Simulation summary

2H-MoS2 (P63/mmc, #194), rhodium-on-molybdenum substitution (Rh_Mo) by r2SCAN+rVV10 with HSE06 band edges (remark: less sure for a partly filled d or f shell) -> (+/0) thermodynamic transition level above the valence band edge 0.36 eV, (+/0) thermodynamic transition level below the conduction band edge 1.11 eV, (0/−) thermodynamic transition level above the valence band edge 0.79 eV, (0/−) thermodynamic transition level below the conduction band edge 0.69 eV
Ru(0001), with a quarter layer of O in hcp hollows (2×2), N atom (in H3N2; bonded to H and N, and to 2 Ru of the surface) of the adsorbed product of the step N2H4 → NHNH2* + H* (N2H4 dissociates at a bond to H), coverage 0.99 per nm² by r2SCAN on r2SCAN+rVV10 geometries (remark: the product may have lower forms) -> ground-state Bader charge of N -0.72 e, Bader charge on core-ionised N, counting the hole's positive charge -0.82 e, ΔN_Bader of the adsorbate (core-hole state minus ground state, overestimates charge transfer) 0.69
Hf4NiP (P4/mcc, #124), r2SCAN structure by HSE06 + Boltzmann transport with a constant relaxation time (remark: the same calculation in r2SCAN missed its lab check on Hall coefficients for a constant mean free path; a component's sign depends on the scattering that is assumed) -> ordinary low-field Hall coefficient R_H for B ∥ a at 295 K (negative for electrons) 1.14 ×10⁻¹⁰ m³/C, low-field ordinary Hall coeff. (295 K, B ∥ c, n-type negative) -7.12 ×10⁻¹⁰ m³/C, ordinary ⟨R_H⟩ (295 K, B → 0, orientation average) -1.62 ×10⁻¹⁰ m³/C
Si (Fd-3m, #227), ordered substitutional alloy with B occupying 1/8 of the Si sites, neutral Si7B cell of symmetry P-43m, in shear on (111) along [11-2], other stresses relaxed by RPBE (remark: not checked against measurements; earlier instabilities weren't tested) -> theoretical strength in shear τ_th (first local maximum of the Cauchy stress) 8.26 GPa, γ_eng at τ_peak 31.5 %, change in ideal shear strength relative to the pure host 5.8 %
neutral complex [Co(HO2)2(H2O)3] in water, trigonal bipyramidal, quartet, ligand bound by 2 O, protonated at O ×2; ligand, in any protonation state: peroxide by B3LYP-D4/C-PCM with 12 explicit outer waters -> average Co–O bond distance to the ligand 1.951 Å, d_avg(Co–OH₂) 2.162 Å, total number of HBs donated to the outer solvating waters 6, total number of HBs accepted from the outer solvating waters 7
gaseous MoCp2(OMe), name: bis(cyclopentadienyl)(methoxo)molybdenum by binary-encounter-Bethe (BEB) theory on Hartree-Fock orbitals with an ωB97M-V threshold (remark: not checked against measurements; Hartree-Fock's electronic state may differ from DFT's) -> total electron ionization (EI) cross-section maximum 31.2 Å², energy of the electron-impact ionisation cross-section maximum 75 eV
Si–N bond cleavage in SiH3–NHSiH3 (cluster model of H-rich nitride or polysilazane) by H3PO4 in aqueous solution, 3 further explicit waters, etchant at 1 mol/L, an alternative to the lowest path found, associative path by ωB97M-V/C-PCM//B3LYP-D4 (remark: this method missed its lab check; rough, as a constrained structure stands in for a saddle; ωB97M-V's Si-N barriers are far below those from measured etch rates) -> Δ‡G at 25 °C (greatest increase from the reactants or any preceding local minimum) 73.9 kJ/mol
In2O3 (Ia-3) doped on In sites at an atomic ratio La/(La + In) = 6.25% (1.9×10²¹ cm⁻³), periodic array of neutral dopants, site beside 6 O, at the undoped r2SCAN lattice, site symmetry 2, no spin-orbit coupling by r²SCAN (remark: the same calculation in HSE06 missed its lab check; another form is close in energy, and other methods may prefer it; other states lie between the host-like edges) -> theoretical E_g(doped) − E_g(undoped), taken between host-like band edges 0.293 eV
gas-phase oxidative addition Rh(C2H4)(acac) + Si2H6 → Rh(C2H4)(SiH3)2(acac), acac: acetylacetonate by r2SCAN-D4//ωB97X-D3(BJ) (remark: the same calculation in ωB97M-V missed its lab check on activation energies) -> singlet TS enthalpy relative to isolated reactants (T = 298 K) -125.4 kJ/mol
HNi (Fm-3m, #225) by RPBE//rev-vdW-DF2 (remark: not checked against measurements) -> harmonic formation free energy at 200 °C relative to solid Ni and gaseous H2 at 1 bar 0.161 eV/atom, harmonic formation free energy at 300 °C relative to solid Ni and gaseous H2 at 1 bar 0.190 eV/atom, harmonic formation free energy at 400 °C relative to solid Ni and gaseous H2 at 1 bar 0.218 eV/atom
gas-phase reaction [Y(NCO)3]2 → 2 Y(NCO)3 by ωB97M(2)//PBE0-D3(BJ) (remark: not checked against measurements; the dimer is a loose pair) -> dissociation enthalpy at 298 K 243.0 kJ/mol
Si-terminated bare CoSi2(111) surface (outermost trilayer Si-Co-Si), surface Co atom (bonded to 7 Si, and to N of the adsorbate; 0.6 Å below the adsorbate-free surface's top heavy atom) beside intact adsorbed Co(CO)3(NO), coverage 0.91 per nm² by RPBE ΔSCF on r2SCAN+rVV10 geometries (remark: its lab check passed, but had no case like this; at best metastable, as a reacted form is lower) -> Co 2p3/2 core-level shift with respect to the substrate line 0.01 eV
a-SiO2 (4.1 OH/nm²), reaction Ru(tmm)(CO)3 → Ru(tmm)(CO)2* + CO (Ru(tmm)(CO)3 = tricarbonyl(trimethylenemethane)ruthenium) at a full inhibitor layer of (dimethylamino)trimethylsilane (bound by SiMe3(NMe2) + H* → SiC3H9* + C2H7N; 2.8 per nm²), less one molecule per cell,, 1.45 nm² cell by HSE06-D3(BJ)//r2SCAN+rVV10 (remark: not checked against measurements; one patch of a glass that a learned potential made; the slab has a lower form) -> transition-state energy referenced to the reactants at infinite separation 1.27 eV, reaction barrier from the adsorbed state 1.91 eV, shift of the transition-state energy by the inhibitor, inhibited less uninhibited surface, each at its best site 0.32 eV, reaction energy to the adsorbed products, relative to the separated reactants 0.79 eV, reaction energy from the separated reactants to the separated products 1.03 eV
2H-AlN, chlorine-on-nitrogen substitution (Cl_N), charge -1, spin 1/2, about Cs symmetry, nucleus: N with 4 Al at 1.87 to 1.92 Å, 3.65 Å from the atom with the most spin, mean of 2 alike by HSE06 -> principal component of A(¹⁴N) with the smallest absolute value 13.1 MHz, principal component of A(¹⁴N) with the second-largest magnitude 13.1 MHz, largest-magnitude principal component of the nitrogen-14 hyperfine interaction 16.6 MHz, core contribution to A_iso(¹⁴N) -0.80 MHz
wurtzite Al0.67Sc0.33N containing 8.33 at.% lutetium relative to total cations, stress-free, one quasi-random Al28Sc16Lu4N48 cell by r2SCAN+rVV10 -> mean basal-plane Born effective charge of N (⊥ c) -2.80 e, average Born effective charge of N along the c axis -2.96 e
gas-phase oxidative addition Ir(acac)(CO) + N2H4 → Ir(acac)(NH2)2(CO), acac: acetylacetonate by PBE0-D3(BJ)//ωB97X-D3(BJ) (remark: the same calculation in ωB97M-V missed its lab check on activation energies; spin-contaminated) -> singlet TS enthalpy relative to isolated reactants (T = 298 K) -0.8 kJ/mol
gas-phase dissociation GeMe3(StBu)⁻ → GeMe3⁻ + StBu by ωB97M-V//ωB97X-D3(BJ) (remark: not checked against measurements; the ion is at best metastable) -> fragmentation energy at 0 K 1.56 eV
Mo(110), with half a layer of O in threefold hollows (2×1), O atom (bonded to C, and to 2 Mo of the surface) of intact adsorbed CF3COOH, coverage 0.89 per nm² by r2SCAN+rVV10 (remark: at best metastable, as a reacted form is lower) -> O–C bond length 1.25 Å, length of the shortest bond from oxygen to surface molybdenum 2.26 Å, max. O-Mo bond length (adsorbate-substrate) 2.28 Å, height h above the top non-H atom of the adsorbate-free slab 0.7 Å
amorphous indium zinc oxide with an atomic In:Zn ratio of 1:2, O atom (neighbours Zn at 1.89 Å (which has 2 O), Zn at 2.00 Å (4 O), Zn at 2.00 Å (4 O), Zn at 2.02 Å (4 O); 3.13 Å from the defect) at an O vacancy (charge +1; the missing O was bonded to 1 In and 3 Zn; nearest metals Zn at 1.9 Å, Zn at 2.5 Å, In at 2.5 Å, Zn at 2.7 Å and Zn at 3.0 Å) by LAK on r2SCAN geometries (remark: not checked against measurements; a learned potential made the glass; this form is never the stable one in HSE06) -> Fermi contact coupling A_iso of ¹⁷O -34.0 MHz, smallest-magnitude principal value of the ¹⁷O hyperfine tensor -24.0 MHz, intermediate-magnitude principal value of the ¹⁷O hyperfine tensor -24.2 MHz, ¹⁷O hyperfine tensor eigenvalue of greatest magnitude -53.7 MHz
neon–copper neutral-atom pair in isolation, lowest electronic state found, relative to the separate atoms by scalar-relativistic Hartree-Fock (remark: not checked against measurements) -> interaction energy at a separation of 0.15 Å 9819.5 eV, interaction energy at a separation of 0.2 Å 5582.8 eV, interaction energy at a separation of 0.25 Å 3523.9 eV, interaction energy at a separation of 0.3 Å 2371.7 eV, interaction energy at a separation of 0.35 Å 1590.6 eV, interaction energy at a separation of 0.4 Å 1091.8 eV
cleavage of the Si–O bond by aqueous HF2⁻ in the Si(OSiH3)3-OSiH3 cluster model of SiO2, 3 further explicit waters, etchant at 1 mol/L, associative path by LC-ωPBE-D3(BJ)/SMD//B3LYP-D4 (remark: this method missed its lab check) -> Δ‡G at 25 °C (greatest increase from the reactants or any preceding local minimum) 62.4 kJ/mol, log10 of the per-bond transition state theory rate in s⁻¹ at 25 °C in 1 M etchant 1.9
amorphous In-Ga-Zn oxide (In:Ga:Zn = 10:1:1), Ga atom (neighbours O at 1.85, 1.87, 1.88, 2.01 and 2.09 Å; nearest metal In at 3.21 Å), defect-free, quenched sample 4 by LAK ΔSCF on r2SCAN geometries (remark: not checked against measurements; a learned potential made the glass) -> Ga 2p XPS binding energy shift vs. the mean over Ga atoms in the defect-free film 0.06 eV
cubic O3Y2 (Ia-3, #206), yttrium vacancy (V_Y), charge +2, spin 3/2, on the Y site with 6 O at a mean 2.28 Å, about C2 symmetry, nucleus: O with 3 Y at 2.28 to 2.40 Å, with the most spin, mean of 2 alike by r2SCAN on HSE06 geometries (remark: the state is in doubt; the ground state is unsure; in a test radical the isotropic part was over 25% off the all-electron value) -> isotropic part of the ¹⁷O hyperfine tensor -29.2 MHz, axial component of the ¹⁷O hyperfine tensor, (A∥ − A_iso)/2 -38.7 MHz
HF/Ge(111):Cl, with each top-layer Ge bonded to a single Cl, coverage 0.80 per nm², intact by ωB97M-V//r2SCAN+rVV10 (remark: not checked against measurements) -> adsorbate binding energy E_b (more negative = stronger binding) -0.13 eV
amorphous InGaZnO4 cooled from the melt at 3 K/ps, In atom (bonded to 5 O at 2.04 to 2.43 Å), defect-free, quenched sample 2 by r²SCAN (remark: such values missed their lab check, which had only other elements; a learned potential made the glass) -> quadrupole coupling constant C_Q of ¹¹⁵In 226 MHz, asymmetry η_Q of the quadrupole coupling tensor 0.89
Si–C bond cleavage in the SiC or SiCO cluster model Si(OH)3-CH2SiH3 by OH⁻ in aqueous solution, 6 further explicit waters, etchant at 1 mol/L, associative path by PBE0-D3(BJ)/SMD//B3LYP-D4 (remark: this method missed its lab check) -> reactant-complex free energy at 25 °C, referenced to the free reactants -20.9 kJ/mol, relative Gibbs energy of TS1 (Si-O formation, 25 °C, separated reactants taken as zero) 48.3 kJ/mol, ΔG_IM relative to the sum of the isolated reactants (adduct intermediate, T = 25 °C) 32.2 kJ/mol, ΔG_TS2 relative to the free reactants (Si-C breaking with H transfer, T = 25 °C) 95.5 kJ/mol, G_rel of the product complex (25 °C, reference: infinitely separated reactants) -85.2 kJ/mol
bimolecular gas-phase insertion step SiF2 + SnCl4 → Sn(SiClF2)Cl3 by ωB97M-V//ωB97X-D3(BJ) -> κ_Eckart (highest TS, 100 °C) 1, κ_Eckart (highest TS, 200 °C) 1, κ_Eckart (highest TS, 300 °C) 1, κ_Eckart (highest TS, 400 °C) 1
gas-phase dissociative ionization e⁻ + Se(OEt)2 → Se(OEt) + OEt⁺ (rearranged) + 2 e⁻ by PBE0-D3(BJ)//ωB97X-D3(BJ) (remark: not checked against measurements) -> thermochemical onset at 0 K 8.65 eV
interstitial H in a non-crystalline In-Ga-Zn mixed oxide (In:Ga:Zn = 2:1:2 by moles of metal), 161-atom sample no. 6, Fermi level at the conduction band minimum, against ½H2 by HISS (remark: a learned potential made the glass; the activation energy is too high, to judge by measurements) -> E_form,min + E_mig (long-range), charge +1 0.71 eV
4H-SiC (P63mc), interstitial Rh, net spin 1 μB at charge +2 and 2 μB at charge +1 by HISS (remark: the spin is unsure; the carrier changes its orbital on the way; such barriers missed their lab check, and real ones can be far lower) -> Marcus barrier for conduction-band electron capture by the +2 charge state 1.78 eV, Marcus barrier height for hole trapping at the defect with charge +1 0.35 eV
aluminum (111) surface, bare before adsorption, with 1.2 × 10¹⁴ S atoms/cm² adsorbed, reaction 1/2 S2(g) → S(surface), 0.83 nm² cell by rev-vdW-DF2//r2SCAN+rVV10 (remark: r2SCAN+rVV10 missed its lab check) -> mean differential reaction energy over the range from zero to this coverage -2.60 eV
bond scission in SiHCl2* yielding SiHCl* + Cl* on Si-terminated TiSi(210) (axes chosen so that b < c < a) by rev-vdW-DF2 (remark: not checked against measurements) -> surface reaction energy ΔE, each adsorbate in its own cell -0.05 eV